compound, space group, method, remark, electron effective mass m* [m₀]
BeCdZn2S4, I-42m, AK13, -, 0.34
ordered CuGaSe0.5S1.5, #5, DFT (PBEsol), -, 0.10
Hf2ZrSeS5, Cm, DFT (r2SCAN), -, 0.59
Ba4SbTe2I, #139, MS1, -, 0.37
ordered Mg0.75Hg0.25O, #215, DFT (r2SCAN), -, 0.26
InAlB2N4, I-42m, DFT (PBEsol), -, 0.34
LiAgTe, #67, DFT (PBEsol), -, 0.71
Rb2BaThTe4, P2/m, TASK, -, 1.37
Li3SbSe2S2, Fmm2, DFT (PBEsol), doubtful, 0.70
Sc2InGaS6, Pm, optB88-vdW, doubtful, 0.91
MgPb2SnTeS3, Pm, hybrid DFT (HSE06), doubtful, 0.23
LuScTa2O8, #5, DFT (r2SCAN), doubtful, 1.58
YAgTe2, C2/m, DFT (r2SCAN), doubtful, 0.55
Ga2AlAsS3, #8, TASK, -, 0.25
CdZn2STe2, #119, GLLB-SC, -, 0.11
LHO (La2Hf2O7), #12, vdW-DF3-opt2, -, 0.52
NaBaBi, #129, DFT (PBEsol), doubtful: the gap is so narrow that the bands may be inverted, 0.07
NaGaGeSe4, #82, SCAN, -, 0.35
YIn3Cu4O8, R-3m, DFT (PBEsol), -, 0.64
ordered In0.25Ga0.5Al0.25Sb, #160, r²SCAN+D3(BJ)-ATM, doubtful: the gap is so narrow that the bands may be inverted, 0.03
Ba2SrAs2O8, #166, vdW-DF3-opt2, -, 0.42
ordered TiSn0.5Ge0.5O4, #65, DFT (PBEsol), -, 0.59
ordered W0.5Mo0.5SeS, #1, HSE06+D3(BJ), -, 0.49
ordered InGaTe0.5S2.5, #8, r²SCAN+D3(BJ), -, 0.23